{"formula": "orthorhombic LaAuPb intermetallic", "sg": "#36", "case": "substitutional yttrium on the lanthanum site (Y_La), 1 of 8 replaced", "xc": "PBEsol", "lattice constant a [Å]": 4.830, "lattice constant b [Å]": 8.366, "lattice constant c [Å]": 7.733, "mean distance from the doped site to its 14 nearest neighbours [Å]": 3.453, "change in volume per atom [%]": -0.999}
{"formula": "rhombohedral lithium calcium silver arsenide (Li2CaAg2As2)", "sg": "#166", "xc": "r²SCAN+SOC", "density of states within about 0.2 eV of the Fermi level [states/eV per atom]": 0.074}
{"formula": "trigonal VW3S7Te", "sg": "#156", "case": "neutral sulfur vacancy (Vac_S) (site 4 of 7), 36-atom supercell", "xc": "rVV10", "density of states within about 0.4 eV of the Fermi level [states/eV per atom]": 0.219, "spin polarisation near the Fermi level [%]": -23.75, "net spin moment of the cell [μB]": 2.503, "largest spin moment on one atom [μB]": 0.669}
{"formula": "filled skutterudite LaRu4As12", "sg": "Im-3", "case": "Pt substituting for Ru, 1 in 8", "xc": "N12", "remark": "doubtful: it includes the strain energy of another functional's geometry", "substitution energy [eV]": -0.8}
{"formula": "hexagonal lutetium platinum phosphide (LuPtP)", "sg": "#187", "case": "(11-20) face, 8.1 Å slab", "xc": "HSE12s+SOC", "density of states within about 0.2 eV of the Fermi level [states/eV per atom]": 0.246}
{"formula": "barium strontium iron oxide (BaSr2FeO5)", "case": "film with its surfaces parallel to the (010) planes, ~12 Å thick, indexed on the ordered crystal's axes, outermost O replaced by S", "xc": "HSE06", "remark": "doubtful", "theoretical band gap [eV]": 0.8}
{"formula": "orthorhombic Hf3ZrRu4 intermetallic", "sg": "#47", "xc": "HSE06", "density of states within about 0.4 eV of the Fermi level [states/eV per atom]": 0.160}
{"formula": "rhombohedral Zn5S3Te2", "sg": "#160", "case": "substitutional chlorine on the sulfur site (Cl_S) (site 3 of 3), 1 of 12 replaced", "xc": "r²SCAN+D3(BJ)", "substitution energy [eV]": 1.6}
{"formula": "triclinic RbSbF3Br", "sg": "#2", "xc": "HISS", "theoretical widest gap near the Fermi level [eV]": 5.255, "theoretical gap between filled and empty levels [eV]": 5.255}
{"formula": "tetragonal RuPt2NiAl4 intermetallic", "sg": "#139", "case": "neutral ruthenium-on-nickel antisite defect (Ru_Ni), 32 atoms per supercell, pure elements as reference", "xc": "PBEsol", "defect formation energy [eV]": -0.5}
{"formula": "rhombohedral zirconium titanium indium selenide (Zr3TiIn3Se8)", "sg": "#166", "case": "neutral selenium-on-zirconium antisite defect (Se_Zr), 30 atoms per supercell, pure elements as reference", "xc": "vdW-DF3-opt1", "remark": "doubtful: it includes the strain energy of another functional's geometry", "defect formation energy [eV]": 3.4}
{"formula": "orthorhombic LaAuInGa2 intermetallic", "sg": "#44", "case": "(100) face, 8.7 Å slab", "xc": "N12", "work function [eV]": 3.7}
{"formula": "tetragonal barium indium oxide (BaIn2O4)", "sg": "#141", "case": "substitutional phosphorus on the oxygen site (P_O), 1 of 16 replaced", "xc": "LAK", "net spin moment of the cell [μB]": 1, "largest spin moment on one atom [μB]": 0.330}
{"formula": "monoclinic gallium aluminum antimonide (Ga3Al2Sb5)", "sg": "#5", "xc": "PBEsol", "theoretical band gap [eV]": 0.6, "observed": "Al0.4Ga0.6Sb (alloy, F-43m): band gap = 1.16 eV (300 K, cast ingot, p-type 8.6e17 to 2.8e18 cm-3, optical)"}
{"formula": "HfNiGe", "sg": "Pnma", "case": "(010) surface, 5.7 Å film", "xc": "r²SCAN+rVV10", "work function [eV]": 4.5}
{"formula": "SnGeTe2", "sg": "Fdd2", "case": "(100) surface, 15.1 Å film", "xc": "HSE06", "electron affinity [eV]": 4.1}
{"formula": "trigonal gallium aluminum nitride (GaAl5N6)", "sg": "#156", "case": "neutral nitrogen vacancy (V_N) (site 2 of 6), 48-atom supercell", "xc": "r2SCAN", "mean outward shift of the defect site's first shell of neighbours [Å]": -0.040, "largest shift of a host atom [Å]": 0.091}
{"formula": "tetragonal tantalum niobium carbide (TaNb2C3)", "sg": "#129", "case": "(100) face, 7.9 Å slab", "xc": "r²SCAN+SOC", "work function [eV]": 3.8}
{"formula": "BaCoSi", "sg": "P4/nmm", "xc": "AM05", "density of states within about 0.4 eV of the Fermi level [states/eV per atom]": 0.730, "largest spin moment on one atom [μB]": 0.001}
{"formula": "orthorhombic AlGdO3", "case": "(100) face, 10.6 Å slab", "xc": "HSE06", "ionization potential [eV]": 7.2}
{"formula": "tetragonal Mg12RhIn3 intermetallic", "sg": "#123", "xc": "LDA", "density of states within about 0.4 eV of the Fermi level [states/eV per atom]": 0.441}
{"formula": "monoclinic Pt3Au2Cu4 intermetallic", "sg": "#12", "case": "(100) face, 8.0 Å slab", "xc": "rev-vdW-DF2", "work function [eV]": 5.2}
{"formula": "trigonal tantalum molybdenum nitride (TaMoN2)", "sg": "#164", "case": "(11-20) face, 7.2 Å slab", "xc": "r2SCAN", "work function [eV]": 3.8}
{"formula": "orthorhombic MoPtPd intermetallic", "sg": "#44", "case": "(110) face, 11.2 Å slab", "xc": "HISS", "remark": "doubtful: it includes the strain energy of another functional's geometry", "surface energy [J/m²]": 2.3}